{"compound": "bare TiN(100) surface", "system": "surface Ti atom (bonded to 5 N, and to F of the adsorbate; 0.1 Å above the adsorbate-free surface's top heavy atom) beside reacted hexafluoroacetylacetone (enol) (split into C5H2F5O2 (on Ti) and F (on Ti)), 0.86 nm⁻² coverage", "method": "r²SCAN ΔSCF on r²SCAN+rVV10 geometries", "remark": "its lab check passed, but had no case like this; its calibration, in a metal, may not carry over; other products may be lower", "BE(Ti 2p3/2) relative to the Fermi edge with single-line experimental calibration [eV]": 455.62}
{"compound": "amorphous Ta2O5 film surface with an areal OH density of 4.7/nm²", "system": "reaction OH* + EtOH → OEt* + H2O (EtOH = ethanol), 1.27 nm² slab cell, gas phase at 10 Pa", "method": "transition-state theory on rev-vdW-DF2//r²SCAN+rVV10", "remark": "this method missed its lab check on sticking probabilities; one patch of a glass that a learned potential made; the slab has a lower form", "log10 of the net rate per site in s⁻¹ at 150 °C, ignoring competing reactions": 4.2, "log10 of the net rate per site in s⁻¹ at 250 °C, ignoring competing reactions": 3.5, "log10 of the net rate per site in s⁻¹ at 350 °C, ignoring competing reactions": 3.0, "log10 of the net rate per site in s⁻¹ at 450 °C, ignoring competing reactions": 2.6}
{"compound": "am-Al2O3 with a surface OH concentration of 7.2 per nm²", "system": "Si atom (bonded to 3 H and Cl, and to O of the surface) of intact adsorbed SiH3Cl, 0.90 nm⁻² coverage", "method": "r²SCAN ΔSCF on r²SCAN+rVV10 geometries", "remark": "its lab check passed, but had no case like this; one small patch, and a learned potential made the glass; the surface is metastable, as it has a lower form; a bond of the surface opens", "Si 2p3/2 BE (vs. E_vac of the adsorbate-free surface, one-point calibration to experiment) [eV]": 106.52}
{"compound": "dissociation of adsorbed CH3CCH into CH3CC* and H* on Si-terminated Mo3Si(110)", "method": "rev-vdW-DF2", "remark": "this method missed its lab check", "intrinsic activation energy of the surface step, from the adsorbed reactant [eV]": 1.02, "saddle-point energy with respect to the gaseous reactant [eV]": -1.20}